Hf<sub>2</sub>CBi<sub>2</sub> (space group R-3m, No. 166) by r²SCAN+rVV10 → average Bader volume of Hf 14.0 Å^3, average Bader volume of C 14.6 Å^3, average Bader volume of Bi 33.7 Å^3
C<sub>18</sub>H<sub>10</sub>Cl<sub>2</sub>O<sub>2</sub> (space group P-1, No. 2) by r²SCAN+rVV10 → average Bader volume of C 9.8 Å^3, average Bader volume of H 6.4 Å^3, average Bader volume of O 16.5 Å^3, average Bader volume of Cl 29.6 Å^3
Ba5AgAu2 (space group I4/mcm) by r²SCAN → average Bader volume of Ba 36.3 Å^3, average Bader volume of Ag 53.8 Å^3, average Bader volume of Au 40.6 Å^3
AgAu3Sn (space group Cmcm) by r²SCAN → average Bader volume of Ag 16.4 Å^3, average Bader volume of Au 20.3 Å^3, average Bader volume of Sn 17.6 Å^3